Simulation summary

Formula; Theory; Remark; Work of separation [J/m2]
Bi(0001) [R-3m] on top of LaCuO2(01-12) [R-3m]; r2SCAN+rVV10; this method failed a lab check: work of separation; 0.415